DFT results

At the HSE12 level, tetragonal ordered Mg<sub>0.75</sub>Zn<sub>0.25</sub>O [P4/mmm] shows a calculated VBM–CBM gap of 5.04 eV.
At the r2SCAN level, HfTaNbSi6 [P2] shows a volume of 14.9 Å3/atom.
According to PET-OMat-S (machine-learned potential), rhombohedral Ti<sub>3</sub>VC<sub>2</sub>N<sub>2</sub> [R-3m] has a volume of 9.7 Å3/atom.
According to PBEsol, cubic LaSc<sub>3</sub>S<sub>4</sub> [Pm-3m] ((001) plane strained biaxially by -1.5%) (remark: without LO-TO splitting) has a highest phonon wavenumber at q = 0 (without LO–TO splitting) of 413 cm^-1.
At the PBEsol level, monoclinic Sr<sub>3</sub>Ca<sub>3</sub>Pt<sub>3</sub>Ag<sub>2</sub>Au [C2] ((100) plane strained biaxially by +1.2%) (remark: without LO-TO splitting) shows a highest phonon wavenumber at q = 0 (without LO–TO splitting) of 179 cm^-1.
According to PBEsol, cubic BaSrAlTaO<sub>6</sub> [F-43m] has an incompressibility of 180 GPa.
At the HSE06 level, Cd3PbTeSSe2 [Cm] shows a calculated smallest direct gap of 2.391 eV.
According to HSE06, cubic TiRh<sub>2</sub>Al [Fm-3m] has a lowest zone-centre optic mode frequency (negative when imaginary) of 154.4 cm^-1.